Simulation summary

Compound	Symmetry	System	Method	Remark	Result
Σ27 (552)[1-10] symmetric tilt grain boundary in fcc Rh	-	-	r²SCAN	not checked against measurements	work of separation, W_sep 3.81 J/m2
(2×2)-O_hcp/Ru(0001) at θ_O = 0.25	-	C atom (bonded to 3 H and C) of intact adsorbed Si(nPr)Cl3, surface concentration Γ = 0.99 nm⁻²	r²SCAN on r²SCAN+rVV10 geometries	at best metastable, as a reacted form is lower	Bader charge on C in the ground state -0.04 e; final-state Bader charge of C, including the core-hole charge -1.11 e; adsorbate's uptake of Bader electrons in response to core ionisation (overstates the charge transfer) 0.34
single Ru adatom on one pseudomorphic layer of Mo grown on Ta(110)	-	-	r²SCAN+rVV10	not checked against measurements; the added element's arrangement is assumed	activation energy for adatom hopping along the easiest direction 0.779 eV; activation barrier for atomic exchange between the adatom and the surface layer 1.134 eV
RuAl	Pm-3m	randomly placed Mo atoms on Al sites, 11.8 per 100 lattice sites, or 24% of the Al sites	PBEsol	-	density 8.87 g/cm^3; relative volume difference from the pristine crystal with the same number of sites (uncertain by 0.5 percentage points or more) 2.4 %
amorphous InGaZnO4 (cooled at 3 K/ps)	-	O atom (neighbours Ga at 1.84 Å (which has 4 O), Zn at 1.94 Å (4 O), In at 2.14 Å (6 O); 3.08 Å from the defect) at an O vacancy (charge +2; the missing O was bonded to 1 Ga and 2 Zn; nearest metals Ga at 2.0 Å, Zn at 2.1 Å, Zn at 2.7 Å, Ga at 3.1 Å and Ga at 3.1 Å)	LAK ΔSCF on r²SCAN geometries	not checked against measurements; a learned potential made the glass; the structure isn't a minimum in HSE06; includes a lasting rearrangement of the glass; without the cell's charged background, about 0.2 eV higher per unit of positive charge	O 1s core-level shift (CLS) from the mean O binding energy in the pristine film -0.25 eV
bixbyite indium oxide	-	indium vacancy, charge -2, spin 1/2, on the In site with 6 O at a mean 2.19 Å, about C1 symmetry, nucleus: In with 6 O at 2.15 to 2.20 Å, 2.2 Å from the atom with the most spin	r²SCAN on HSE06 geometries	this charge is never the stable one	e²Qq/h of ¹¹⁵In 160 MHz; site spin magnetisation (Voronoi-cell integration) -0.006 electrons
a-In-Ga-O (cation ratio In:Ga = 1:1)	-	36 Ga atoms, quenched, defect-free, sample ID 1	r²SCAN	such values missed their lab check; a learned potential made the glass	mean absolute C_Q(⁷¹Ga) (all sites) 16.3 MHz; mean absolute ⁷¹Ga quadrupolar coupling constant C_Q over the 21 sites coordinated by 4 O atoms 17.5 MHz; mean absolute ⁷¹Ga quadrupolar coupling constant C_Q over the 13 sites coordinated by 5 O atoms 14.1 MHz
monocation [Cu(C7H6N2)(OH)(H2O)4]⁺ in water solution	-	octahedral, doublet, ligand bound by 1 ring N, protonated at ring N; ligand, in any protonation state: benzimidazole	ωB97M-V/SMD//B3LYP-D4 with no outer waters	-	E(HOMO) -9.004 eV; orbital energy of the possibly diffuse LUMO -0.269 eV; Gibbs energy of solvation in a continuum solvent -306.2 kJ mol⁻¹; dipole moment relative to the centre of mass 4.76 D
Sc-doped tetragonal (P42/nmc) Hf0.25Zr0.75O2 with Sc on 6.25% of cation sites and compensating vacancies on 1.56% of O sites	-	fully relaxed, single Zr23Hf7Sc2O63 SQS	r²SCAN	the same calculation in r2SCAN+rVV10 missed its lab check	⟨ε^S⟩, static relative permittivity 54.9; smallest principal component of the clamped static dielectric tensor 19.1; middle principal static relative permittivity at fixed strain 71.5; greatest principal value of the static relative permittivity tensor at zero strain change 74.0
non-crystalline Si3N4 with 4.3 surface NH2 and 4.3 surface NH per square nanometer	-	reaction N-H* + Hf(OiPr)4 → N-Hf(OiPr)3* + iPrOH (Hf(OiPr)4 = tetraisopropoxohafnium) at a full inhibitor layer of acetic acid (bound by AcOH + NH2* → C2H3O2* + NH3; 4.3 per nm²), A = 1.16 nm², P = 10 Pa	transition-state theory on rev-vdW-DF2//r²SCAN+rVV10	not checked against measurements; crowded by its periodic images; its edge-sharing tetrahedra may be unusually reactive; one patch of a glass that a learned potential made; the slab has a lower form; with estimated vibrations	log10(net TOF / s⁻¹) at 150 °C, without competing reactions -17.2; log10(net TOF / s⁻¹) at 250 °C, without competing reactions -15.3; log10(net TOF / s⁻¹) at 350 °C, without competing reactions -13.9
gas-phase protolysis NiCp2 + N2H4 → Ni(NH2NH)Cp + CpH	-	-	PBE0-D3(BJ)//ωB97X-D3(BJ)	the same calculation in ωB97M-V missed its lab check on activation energies	ΔH‡(298 K) relative to separated reactants on the triplet surface 120.7 kJ mol⁻¹
beta-gallium oxide	C2/m, #12	vacancy-mediated aluminum diffusion on the gallium sublattice, path: the lowest for long-range travel along one line, charge -3	r²SCAN	depends on the cell's size; a rival form or path lies close; not checked against measurements	lowest principal component of the activation elastic dipole tensor, transition state minus the orientation average of the ground state (positive if the crystal expands) -1.8 eV; second-largest eigenvalue of the migration dipole tensor P_sad − ⟨Pgs⟩, ground state averaged over its orientations, positive sign for dilation 12.0 eV; highest principal value of the activation elastic dipole tensor (saddle point minus orientation-averaged ground state, positive for expansion) 14.0 eV
clean tungsten (110) surface	-	reaction MoCl5 → MoCl4* + Cl* at a full inhibitor layer of methanesulfonic acid (bound by MeSO3H → CH3SO3* + ½ H2; 6.1 per nm²), less one molecule per cell,, A = 1.48 nm², P = 10 Pa	transition-state theory on r²SCAN+rVV10	not checked against measurements; from a constrained structure, not a true saddle; the inhibitors move aside, over an unknown barrier; the product can fall back, so it assumes a further step that takes 1 s; with estimated vibrations	log10(net TOF / s⁻¹) at 250 °C, without competing reactions -8.0; log10(net TOF / s⁻¹) at 400 °C, without competing reactions -3.3; log10(net TOF / s⁻¹) at 550 °C, without competing reactions -1.8
Ta(NH2)Cl3(ads) → TaCl3(ads) + NH2(ads) on ε-TaN(10-11) (N termination)	-	-	harmonic transition-state theory on RPBE//rev-vdW-DF2	-	log₁₀ of the forward rate constant kf (s⁻¹) at 200 °C 9.4; log₁₀ of the forward rate constant kf (s⁻¹) at 300 °C 10.1; log₁₀ of the forward rate constant kf (s⁻¹) at 400 °C 10.6; common logarithm of the rate constant of the back reaction in s⁻¹ per site, at 300 °C and unit coverages 5.1
V_O in a TaN(001)/a-HfO2/TaN(001) stack	-	1.9 Å from the outermost atomic plane of the electrode at interface 2, coordinated by 2 Hf and 1 Ta, 8.0×10¹³ cm⁻²	PBEsol	one site in one model; the defect moves or rebonds away from this site	number of electrons the electrode gains from the defect, from Bader analysis 0.97
germanium-I	-	hydrogen interstitial neighboring a substitutional tin impurity, total magnetic moment 0 μB for q = +1 and 1 μB for q = 0, metastable configuration at q = 0	HSE06	one charge is never the lowest (negative U); the pair isn't bound at some charges; depends on the cell's size	total mass-weighted distortion ΔQ (+1/0) 0.89 amu^½ Å; largest atomic displacement between the +1 and 0 charge states 0.13 Å
gas-phase reaction Ta(nPr)Cl4 → TaHCl4 + propene	-	-	ωB97M-V//PBE0-D3(BJ)	not checked against measurements; the saddle lies below the separated products	HTS − H_reactants at 298 K, single step 86.9 kJ mol⁻¹; Gibbs activation energy of the one-step reaction at 298 K and 1 bar 89 kJ mol⁻¹; Gibbs activation energy of the one-step reaction at 500 K and 1 bar 90 kJ mol⁻¹; Gibbs activation energy of the one-step reaction at 700 K and 1 bar 89 kJ mol⁻¹
clean MgO(100) slab	-	surface Mg atom (bonded to 5 O, and to N of the adsorbate; 0.3 Å above the adsorbate-free surface's top heavy atom) beside the adsorbed product of the step SiMe3(NMe2) → SiMe3* + NMe2*, surface concentration Γ = 0.71 nm⁻²	HSE06 ΔSCF on r²SCAN+rVV10 geometries	its lab check passed, but had no case like this; its calibration, in a metal, may not carry over; the product may have lower forms	EB(Mg 2p3/2) (adsorbate-free surface E_vac = 0, calibrated to one experimental line) 53.21 eV
amorphous Si2N2O	-	one Ar atom, at one cell's bottleneck, in a ring of 6 Si, 5 N and 1 O atoms, centred 1.56 Å from the nearest atom of the undisturbed glass, closest contact Ar to O 2.23 Å	rev-vdW-DF2 on r²SCAN+rVV10 geometries	not checked against measurements; a learned potential made the glass; counted from a lower form of the glass	migration energy Em (deepest site to the peak of the lowest-barrier path across the glass) 5.64 eV
a-Ga-Zn-O (cation ratio Ga:Zn = 1:5)	-	O atom (neighbours Ga at 1.88 Å (which has 4 O), Zn at 1.98 Å (4 O), Zn at 2.01 Å (5 O); 2.98 Å from the defect) at an O vacancy holding one H (charge +1; as H on metal; the missing O was bonded to 2 Ga and 1 Zn; nearest metals Ga at 1.7 Å, Zn at 1.8 Å, Ga at 3.0 Å, Zn at 3.5 Å and Zn at 3.5 Å)	r²SCAN	such values missed their lab check; a learned potential made the glass; includes a lasting rearrangement of the glass	¹⁷O quadrupole coupling constant (C_Q) 5.36 MHz; ηQ 0.30
aqueous cleavage of the Ge-O bond of Ge(OH)3-OSiH3 (a cluster model of SiGe's oxide) by HO2⁻ (keeping its O-O bond)	-	associative pathway, 3 additional explicit waters, etchant concentration 1 mol/L	LC-ωPBE-D3(BJ)/SMD//B3LYP-D4	this method missed its lab check	activation free energy at 25 °C (largest rise from the reactants or any earlier minimum) 45.3 kJ mol⁻¹; base-10 logarithm of the per-bond Eyring rate in s⁻¹ at 25 °C and an etchant concentration of 1 mol L⁻¹ 4.9
the reaction Mo(CH2CHCH2)(CO)* → Mo(CO)* + CH2CHCH2* on Mo(111)	-	-	rev-vdW-DF2	this method missed its lab check; the saddle has no imaginary mode on a rigid slab; DFT didn't follow the whole path	intrinsic activation energy of the surface step, from the adsorbed reactant 0.67 eV
gas-phase reaction BiH2(OEt) → BiH + EtOH	-	-	ωB97M-V//PBE0-D3(BJ)	not checked against measurements; spin-orbit coupling is treated only roughly	reaction enthalpy at 298 K 0.9 kJ mol⁻¹; ΔrG (298 K, 1 bar) -40 kJ mol⁻¹; ΔrG (500 K, 1 bar) -69 kJ mol⁻¹; ΔrG (700 K, 1 bar) -97 kJ mol⁻¹
native oxide of molybdenum, modeled as amorphous MoO3 with 4.1 OH per nm²	-	reaction MoOCl4 → MoOCl3* + Cl*, slab cell with a surface area of 1.46 nm²	r²SCAN+rVV10	this method missed its lab check on barriers; from a constrained structure, not a true saddle; one patch of a glass that a learned potential made	Ea from the adsorbed state 0.64 eV; apparent barrier (transition state vs. separated reactants) -0.31 eV
clean TiN(100) vs. amorphous Si3N4 (4.3 NH2/nm², 4.3 NH/nm²)	-	initial uptake of RuO4 after the inhibitor thiophene (100 Pa; a full layer wherever it stays), partial pressure of the precursor: 10 Pa	transition-state theory on rev-vdW-DF2//r²SCAN+rVV10 (no better than guessing on published processes)	this method missed its lab check on sticking probabilities; first steps on ideal surfaces, not a film's selectivity; one patch of a glass that a learned potential made; the slab has a lower form; this approach missed its lab check on selectivity	orders of magnitude in uptake-rate ratio, TiN(100) over Si3N4, at 150 °C 9.5; orders of magnitude in uptake-rate ratio, TiN(100) over Si3N4, at 250 °C 9.0
2H-aluminum nitride	-	nitrogen vacancy neighboring a carbon substitutional on nitrogen, charge +1, spin 1/2, about Cs symmetry, nucleus: Al with 2 N at 1.84 Å and 1 C at 1.85 Å, 3.47 Å from the atom with the most spin	r²SCAN on HSE06 geometries	the isotropic part lacks core polarization	a_iso(²⁷Al) -21.4 MHz; ²⁷Al anisotropic hyperfine constant b (A∥ = a + 2b) 3.87 MHz
CuAu-type InGaAs2	-	gallium vacancy, total spin moment of 1 μB in the -2 charge state and 0 μB in the -3 charge state	r²SCAN + one-dimensional multiphonon theory with HSE06 coupling	one charge would lose its carrier to a band; from an extrapolated curve; other routes probably dominate; such values missed their lab check badly, and real capture can be far faster	σp (direct multiphonon, 300 K, q = -3) 1.8e-17 cm²
gas-phase reaction e + SbHF → SbF + H⁺ + 2e	-	-	CCSD(T)//ωB97X-D3(BJ)	not checked against measurements	Eth (thermochemical, 0 K) 16.13 eV
transformation of HF plus Zr(OH)3(OZrF3) into ZrF4 plus Zr(OH)4 under aqueous conditions	-	undissociated species, c = 1 mol/L, pure H2O as implicit solvent only	LC-ωPBE-D3(BJ)/SMD//B3LYP-D4	checked against only a few measurements; the continuum hydrates HF too weakly	change in Gibbs energy on reaction at 25 °C -34.3 kJ mol⁻¹
Sr2TiO4 in the Ruddlesden-Popper structure with 2 substitutional Zr on the Ti sublattice per 4-formula-unit cell	-	lowest arrangement found, stress-free, space group P21/c, the ideal Ruddlesden-Popper cell's axes a ≤ b	PBEsol	the same calculation in r2SCAN+rVV10 missed its lab check	frequency of the a-polarised soft phonon 140 cm^-1; soft-mode frequency along the b axis 140 cm^-1; soft-mode frequency along the c axis 192 cm^-1; soft-mode fraction of the ionic dielectric tensor component ε_ion,aa 0.16; ratio of the soft-mode dielectric strength to the ionic permittivity along b 0.16; soft-mode fraction of the ionic dielectric tensor component ε_ion,cc 0.23
cubic SrTiO3	Pm-3m	Cu on Sr's site	G₀W₀@r²SCAN + r²SCAN relaxation energies	less sure for a partly filled d or f shell; the host's gap is unsure; not converged with the cell's size; not checked against measurements	(+/0) defect level above the top of the valence band 1.06 eV
the gas-phase dissociative ionization e⁻ + SiCl3(NEt2) → SiCl3 + NEt2⁺ (rearranged) + 2 e⁻	-	-	ωB97M-V//ωB97X-D3(BJ)	not checked against measurements	Eth (thermochemical, 0 K) 9.31 eV